DFT results

crystal  space group  system  method  remark  final-state energy for NH3 dissociation onto adjacent sites (r2SCAN) [eV]
cubic Hf4C3N  Pm-3m  (100) surface  r2SCAN  on the HfC side of (100), N next to Hf, H to C  -0.62
V2Mn3As3  P63/mcm  (0001) surface  r2SCAN  on (0001), N next to V, H to Mn and V  -0.74
monoclinic HfTi3C3N  Pm  (101) surface  r2SCAN  on the HfTi3C2N2 side of (101), N next to Hf, H to C  -0.82
orthorhombic CaAgGe  Pnma  (101) surface  r2SCAN  on (101), N next to Ca, H to Ge  -0.19
tetragonal Ti2CO  I4_1/amd  (100) surface  r2SCAN  on (100), N next to Ti, H to C  -0.18
BaMg2AsN  Cmcm  (112) surface  r2SCAN  on (112), N next to Mg, H to N  -3.14
rhombohedral Sc2CO  R-3m  (10-14) surface  r2SCAN  on (10−14), N next to Sc, H to C  -1.65
antiferrodistortive europium titanium oxide  -  (100) surface  r2SCAN  on (100), N next to Ti, H to O  -0.61
tetragonal Ba5Zn3O  P4/nmm  (001) surface  r2SCAN  on the BaO side of (001), N next to Ba, H to O  -0.50
rhombohedral CaTaN2  R-3m  (10-14) surface  r2SCAN  on (10−14), N next to Ca, H to N  -0.66
ThAu2AlSi  P4/nmm  (103) surface  r2SCAN  on (103), nearest to Al  -2.25
orthorhombic La2ThTe5  Pnma  (011) surface  r2SCAN  on (011), N next to La, H to Te  0.36
tetragonal YCr4C4  I4/m  (100) surface  r2SCAN  on (100), N next to Cr and Y, H to C  -2.07
monoclinic Sc6Ge2CSe3  C2/m  (131) surface  r2SCAN  on (131), N next to Sc, H to C  -1.00
hexagonal Ba5As3  P6_3/mcm  (0001) surface  r2SCAN  on (0001), N next to Ba, H to As  -0.48
tetragonal Sr2ZnSnN2  P4mm  (110) surface  r2SCAN  on (110), N next to Sr, H to N  -1.04
orthorhombic Sr6PbGeO2  Cmcm  (121) surface  r2SCAN  on (121), N next to Sr, H to O  -0.84
Heusler LuCo2Sn  -  (110) surface  r2SCAN  on (110), next to Co and Lu  -1.56
monoclinic Y3TaN4  C2/m  (31-1) surface  r2SCAN  on (31−1), N next to Y, H to N  -0.85
monoclinic Ba3SrGe2  P2_1/m  (100) surface  r2SCAN  on (100), N next to Ba and Sr, H to Ge  -1.17
Nd5NSe4  C2/m  (10-1) surface  r2SCAN  on (10−1), N next to Nd, H to N  -1.07
AlB2-type magnesium diboride  -  (0001) surface  r2SCAN  on (0001), N next to Mg, H to B  -2.35
Ca2ZnN2  I4/mmm  (110) surface  r2SCAN  on (110), N next to Ca, H to N  -0.57
cubic Th3Ni3Sb4  I-43d  (110) surface  r2SCAN  on (110), nearest to Ni  -2.27